hybrid DFT (HSE06) predicts that CuPtAl$_{12}$ [#148] has a calculated electronic band gap of 0.00 eV.
TASK gives Rb$_{2}$VBr$_{2}$I$_{4}$ [#139] a calculated electronic band gap of 0.29 eV.
optB88-vdW predicts that C$_{10}$H$_{11}$NTe [#2] (external pressure of 2 GPa) has a calculated electronic band gap of 2.56 eV.
WC predicts that MgCdTe2 [Amm2] (+3% uniaxial strain along [010], other dimensions held) has a calculated electronic band gap of 1.17 eV.
hybrid DFT (HSE06) gives LaCrO3 [R-3c] a calculated electronic band gap of 4.47 eV. In the lab, LaCrO3 (Pnma) shows a band gap of 3.21 eV (powder).
hybrid DFT (HSE06) gives BeCd$_{3}$TeS$_{3}$ [#38] a calculated electronic band gap of 2.02 eV.
mBEEF gives KC$_{2}$N$_{2}$I [#12] (uniaxial strain ∥ [010]: +2%) (remark: doubtful: differences from other cells or methods may come from unequal k-meshes, smearings or other settings) a calculated electronic band gap of 5.15 eV.
DFT (LDA) predicts that C13H9BrN2O2S [P21/c] has a calculated electronic band gap of 1.76 eV.
DFT (PBEsol) predicts that Ni$_{2}$Cu$_{3}$Pt$_{3}$Al$_{2}$ [#6] (in the Ni$_{2}$Cu$_{3}$Ag$_{3}$Al$_{2}$ lattice) has a calculated electronic band gap of 0.00 eV.
r²SCAN+SOC gives CaInSn [P63/mmc] (at 2 GPa) a calculated electronic band gap of 0.00 eV.
HSEsol gives GaAl5As4Sb2 [P3m1] (+3.6% shear strain between [0001] and [1-100]) a calculated electronic band gap of 0.53 eV.
r²SCAN+D3(BJ) gives TaS$_{2}$ [#166] (uniaxial strain ∥ [11$\bar{2}$0]: +3.6%) a calculated electronic band gap of 0.00 eV.
GW (G₀W₀@PBEsol) predicts that Mg$_{2}$TlSbN$_{4}$ [#31] (in the Mg$_{2}$InSbN$_{4}$ lattice) has a calculated electronic band gap of 1.51 eV.
hybrid DFT (HSE06) predicts that Y$_{3}$HfO [#221] has a calculated electronic band gap of 0.00 eV.
hybrid DFT (HSE06) predicts that Co$_{3}$Si [#221] has a calculated electronic band gap of 0.00 eV. Experiment gives Co3Si (phase not stated) a band gap of 0 eV (metallic, no gap).
evGW@r²SCAN predicts that Li8SnPbO8 [Amm2] has a calculated electronic band gap of 4.87 eV.
r²SCAN+rVV10 gives SrNb$_{6}$O$_{16}$ [#38] a calculated electronic band gap of 2.20 eV.
BLYP gives VPt3Zn2 [P4/mmm] (+1.6% biaxial strain in the (001) plane) a calculated electronic band gap of 0.00 eV.
DFT (r2SCAN) predicts that Zr$_{4}$MoN$_{4}$ [#87] (-0.75% (001) biaxial strain) has a calculated electronic band gap of 0.00 eV.
PBEsol0 predicts that Li2CuAsS4 [I-42m] has a calculated electronic band gap of 2.73 eV.
hybrid DFT (HSE06) gives Sr$_{2}$PtCu [#194] (+3% (0001) biaxial strain) a calculated electronic band gap of 0.00 eV.
r²SCAN+rVV10 gives NiGeO3 [R-3] (R-3 order with 62% unlike pairs) (remark: not the ground state) a calculated electronic band gap of 0.31 eV.
evGW0@r²SCAN predicts that alpha-CF$_{4}$ (+0.5% (001) biaxial strain) has a calculated electronic band gap of 15.18 eV.
GW (G₀W₀@HSE06) predicts that Cs$_{2}$SnF$_{6}$ [#225] has a calculated electronic band gap of 10.63 eV.